[DFT (PBEsol)] AlB2 in P6/mmm: formation energy = -0.07 eV per atom [observed: formation enthalpy = -16 kcal/mol, or -0.231 eV/atom (298 K)]
[r2SCAN meta-GGA] ZrAu3 in #59: shear modulus = 48 GPa, Young's modulus = 132 GPa
[HSE06, on the structure from r2SCAN, of the electrons alone, at long wavelengths] Gd2Si2O7 in P-1: birefringence = 0.036, refractive index = 1.803
[r2SCAN+rVV10] CuMg8Cd16Zn7Se32 in #5 (remark: the magnetic order is undecided): largest atomic moment = 0.38 μB, magnetisation = 0.01 T, lead of parallel spins over the best other order = 0.0 meV per magnetic atom
[RPBE] Pd13B2 in #2, (1 0 1) facet: work function = 4.44 eV
[the study of adsorption in HSE06+D4 (starting from r2SCAN's structures)] geikielite (MgTiO3), (01-12) facet: adsorption energy of OH by HSE06+D4 = 1.42 eV
[r2SCAN meta-GGA] Fe7Al in #139, (1 1 4) facet: work function = 4.78 eV
[HSE06 hybrid DFT] NaLaTi2O6 in #146: net magnetic moment = 0.00 μB per atom